InAg4La in F-43m; HSE; lowest zone-center optical phonon frequency (negative if imaginary) 50.94 cm⁻¹
ordered In0.25Al0.75P0.5Sb0.5 in Cm; r²SCAN; lowest zone-center optical phonon frequency (negative if imaginary) 55.80 cm⁻¹